Computed values

Q: What does r2SCAN+rVV10 give for Pu$_3$AgK$_4$Se$_8$ in No. 166?
A: The sizes of spin moments (with spin-orbit coupling, Pu) is 4.27 μB and the net spin moment (with spin-orbit coupling) is 12.60 μB per formula unit.

Q: What does r2SCAN+rVV10 give for SrZnCl4 in I41/a?
A: The electrons per atom (filled shells, Zn 3d) is 10, the band centre from the valence band top (filled shells, Zn 3d) is -4.89 eV, the electrons per atom (filled shells, Cl 3p) is 5.7 and the band centre from the valence band top (filled shells, Cl 3p) is -1.40 eV.

Task: estimate the r2SCAN+U result for pyrochlore Mn$_2$Gd$_2$O$_7$.
Answer: magnetic moment 1.8 μB per atom

Task: estimate the r2SCAN result for In$_3$ZnCa$_6$ in No. 11.
Answer: electrons per atom (filled shells, Zn 3d) 10, band centre from the Fermi level (filled shells, Zn 3d) -7.19 eV, electrons per atom (filled shells, In 5s) 1.6, band centre from the Fermi level (filled shells, In 5s) -5.29 eV, electrons per atom (filled shells, In 5p) 3.2 and band centre from the Fermi level (filled shells, In 5p) -1.47 eV

Task: estimate the r2SCAN result for GaZn$_2$PN$_4$ in No. 82.
Answer: bulk modulus 200 GPa

Task: estimate the r2SCAN+U result for CeCaNaBr$_6$ in No. 163.
Answer: magnetisation 0.038 T

Task: estimate the r2SCAN result for Mo$_2$V$_9$ in No. 12.
Answer: elastic constant (C46) -30.1 GPa

Q: What does r2SCAN give for La3Ag3Al8 in Immm?
A: The mean Bader basin volume (La) is 23.0 Å³, the mean Bader basin volume (Ag) is 23.8 Å³ and the mean Bader basin volume (Al) is 19.3 Å³.

Task: estimate the r2SCAN+rVV10 result for C$_{26}$H$_{20}$N$_2$O$_4$S$_4$ in No. 2.
Answer: nearest neighbours (C–H) 1.08 Å, nearest neighbours (C–O) 1.21 Å, nearest neighbours (C–C) 1.37 Å, nearest neighbours (C–N) 1.40 Å and nearest neighbours (C–S) 1.69 Å

Task: estimate the r2SCAN+rVV10 result for TeSeO$_4$ in No. 59.
Answer: electron mass (along c) 0.56 m_e, electron mass (along b) 1.2 m_e and electron mass (along a) 4.0 m_e

Task: estimate the r2SCAN+rVV10 result for NiLaCaSi in No. 160.
Answer: width of hyperbolic range 0.00 eV and mean interband ε2 from 800 to 2500 nm 37

Q: What does r2SCAN+rVV10 shifted to the HSE06 gap give for S$_2$O$_5$F$_2$ in No. 114?
A: The onset of direct absorption at 1 per μm is 8.68 eV, the calculated onset above band gap is 0.61 eV, the onset of direct absorption at 10 per μm is 9.17 eV, the direct absorption at 589 nm is 0.00 per μm and the efficiency of an ideal solar cell 0.5 μm thick by direct absorption is 0.0 %.

Q: What does r2SCAN + SOC give for C$_2$H$_8$Br$_2$Si$_2$ in No. 61?
A: The valence spin splitting is 0.00 meV, the valence spin splitting coefficient α is 0.00 eV Å, the conduction spin splitting is 0.00 meV and the conduction spin splitting coefficient α is 0.00 eV Å.

Q: What does r2SCAN + SOC give for K$_6$Te$_2$Se in No. 71?
A: The valence spin splitting is 0.00 meV, the valence spin splitting coefficient α is 0.00 eV Å, the conduction spin splitting is 0.00 meV and the conduction spin splitting coefficient α is 0.00 eV Å.

Q: What does r2SCAN give for SnFr$_2$Cl$_4$ in No. 139?
A: The r2SCAN gap without the coupling is 1.64 eV.

Q: What does r2SCAN give for Au$_2$Ag$_3$Ca in No. 12?
A: The states at the Fermi level per eV per atom of its element (Ca 3d) is 0.29, the states at the Fermi level per eV per atom of its element (Ag 4d) is 0.035 and the states at the Fermi level per eV per atom of its element (Au 5d) is 0.050.